Simulation summary

According to vdW-DF2, MnS$_{2}$ (R-3m) has an average DOS within approximately ±0.2 eV of the Fermi level of 0.327 states/eV per atom, a mean carrier speed at the Fermi energy of 1.952 10⁵ m/s, a DOS spin polarization near E$_{F}$ of -21.64 % and a maximum site-projected spin moment of 2.810 Bohr magnetons. Experiment gives MnS2 (pyrite, Pa-3) an ordered moment of 5 μB (for Mn). According to HSE03, a (0001)-oriented CaMg$_{3}$Cu$_{3}$ surface (P6$_{3}$/m) (10.6 Å slab) has an average DOS within approximately ±0.2 eV of the Fermi level of 0.389 states/eV per atom. According to DFT (PBEsol), the (11-20) surface of Zr2S3 (R-3) (6.1 Å film) has an average DOS within approximately ±0.2 eV of the Fermi level of 0.416 states/eV per atom. At the hybrid DFT (HSE06) level, PdNi5 (P-62m) shows an average DOS within approximately ±0.2 eV of the Fermi level of 0.382 states/eV per atom, a DOS spin polarization near E$_{F}$ of -41.28 % and a maximum site-projected spin moment of 0.945 Bohr magnetons. At the hybrid DFT (HSE06) level, a (010)-oriented La$_{3}$FeC$_{3}$ surface (Cmcm) (10.6 Å slab) shows an average DOS within approximately ±0.2 eV of the Fermi level of 0.259 states/eV per atom, a DOS spin polarization near E$_{F}$ of 21.10 % and a maximum site-projected spin moment of 1.974 Bohr magnetons. According to HISS, AlB2-type ThSi$_{2}$ has an average DOS within approximately ±0.2 eV of the Fermi level of 0.345 states/eV per atom and a mean carrier speed at the Fermi energy of 8.498 10⁵ m/s. According to HISS, the (001) surface of TiMoSi (Pnma) (12.0 Å film) has an average DOS within approximately ±0.2 eV of the Fermi level of 0.496 states/eV per atom. According to HSE12s+SOC, a (001)-oriented MgZrSb surface (I4/mmm) (7.4 Å slab) has an average DOS within approximately ±0.2 eV of the Fermi level of 0.469 states/eV per atom. At the r²SCAN+SOC level, the (010) surface of SrRu2Ge2 (Fddd) (7.8 Å film) shows an average DOS within approximately ±0.2 eV of the Fermi level of 0.645 states/eV per atom. According to hybrid DFT (HSE06), a (10-11) film of ZrB2 (about 13 Å thick, with Ta for the outermost Zr) has an average DOS within approximately ±0.2 eV of the Fermi level of 0.120 states/eV per atom. At the DFT (PBEsol) level, a (001)-oriented IrInO$_{4}$ surface (P2$_{1}$/c) (13.1 Å slab) shows an average DOS within approximately ±0.2 eV of the Fermi level of 0.491 states/eV per atom. According to DFT (r2SCAN), a (110)-oriented ScZrRuGa surface (P4mm) (4.6 Å slab) (remark: doubtful) has an average DOS within approximately ±0.2 eV of the Fermi level of 0.909 states/eV per atom. At the rMS-RPBEl level, the (11-20) surface of Y3C (R-3m) (5.3 Å film) shows an average DOS within approximately ±0.2 eV of the Fermi level of 1.278 states/eV per atom. According to PBEsol+D3, BaAu$_{2}$Sn (R-3m) has an average DOS within approximately ±0.2 eV of the Fermi level of 0.452 states/eV per atom and a mean carrier speed at the Fermi energy of 6.735 10⁵ m/s. According to r²SCAN+SOC, the (100) surface of La2PtPd2 (Immm) (12.4 Å film) (remark: doubtful) has an average DOS within approximately ±0.2 eV of the Fermi level of 0.541 states/eV per atom. At the DFT (PBEsol) level, a (010)-oriented GeSiCSn surface (Pmm2) (16.9 Å slab) (remark: doubtful) shows an average DOS within approximately ±0.2 eV of the Fermi level of 0.245 states/eV per atom. At the DFT-LDA level, Ru$_{4}$PdSi$_{5}$ (P4/mmm) shows an average DOS within approximately ±0.2 eV of the Fermi level of 0.214 states/eV per atom. At the r²SCAN+D3(BJ)+SOC level, a (100)-oriented HfIr$_{2}$In surface (I4/mmm) (6.4 Å slab) shows an average DOS within approximately ±0.2 eV of the Fermi level of 0.705 states/eV per atom. At the DFT (r2SCAN) level, a (11-20)-oriented LaAu$_{2}$AgAl$_{2}$ surface (P-3m1) (11.0 Å slab) shows an average DOS within approximately ±0.2 eV of the Fermi level of 0.465 states/eV per atom. According to hybrid DFT (HSE06), a (010)-oriented TiV$_{2}$C$_{2}$ surface (Immm) (4.0 Å slab) has an average DOS within approximately ±0.2 eV of the Fermi level of 0.324 states/eV per atom. According to DFT (r2SCAN), a (100)-oriented Ta$_{3}$W$_{2}$Mo surface (P2/m) (11.2 Å slab) has an average DOS within approximately ±0.2 eV of the Fermi level of 0.893 states/eV per atom. According to r²SCAN+rVV10+SOC, a (10-11)-oriented HfV$_{6}$Sn$_{6}$ surface (P6/mmm) (12.4 Å slab) has an average DOS within approximately ±0.2 eV of the Fermi level of 0.599 states/eV per atom. At the DFT (r2SCAN) level, a thin film exposing the (100) face of Zr$_{2}$PdH$_{2}$ (thickness of about 8 Å, with substitution of the outermost H by Br) shows an average DOS within approximately ±0.2 eV of the Fermi level of 0.666 states/eV per atom. According to hybrid DFT (HSE06), Fe$_{5}$AlSi$_{4}$ (P4/mmm) has an average DOS within approximately ±0.2 eV of the Fermi level of 0.126 states/eV per atom. At the DFT (r2SCAN) level, a (10-10)-oriented MgCu$_{2}$ surface (P6$_{3}$/mmc) (8.5 Å slab) shows an average DOS within approximately ±0.2 eV of the Fermi level of 0.380 states/eV per atom. At the DFT (r2SCAN) level, CePdP (P6$_{3}$/mmc) shows an average DOS within approximately ±0.2 eV of the Fermi level of 0.984 states/eV per atom, a DOS spin polarization near E$_{F}$ of 83.91 % and a maximum site-projected spin moment of 0.875 Bohr magnetons. According to r²SCAN+SOC, the (11-20) surface of RhZn2Ga (P63/mmc) (10.4 Å film) has an average DOS within approximately ±0.2 eV of the Fermi level of 0.400 states/eV per atom. At the DFT (PBEsol) level, Sc3Au2CuZn3 (P-62m) shows an average DOS within approximately ±0.2 eV of the Fermi level of 0.629 states/eV per atom. At the BEEF-vdW level, the (001) surface of Ti4C2O (C2/m) (9.2 Å film) shows an average DOS within approximately ±0.2 eV of the Fermi level of 0.789 states/eV per atom. At the r²SCAN+D4 level, a (010)-oriented La$_{6}$P$_{5}$S surface (C2/m) (6.3 Å slab) shows an average DOS within approximately ±0.2 eV of the Fermi level of 0.405 states/eV per atom. According to DFT (PBEsol), MoIr$_{2}$ (Cmcm) has an average DOS within approximately ±0.2 eV of the Fermi level of 0.644 states/eV per atom. According to PBEsol+D3, a (11-20)-oriented SrInAlGe$_{2}$ surface (P3m1) (6.5 Å slab) has an average DOS within approximately ±0.2 eV of the Fermi level of 0.294 states/eV per atom.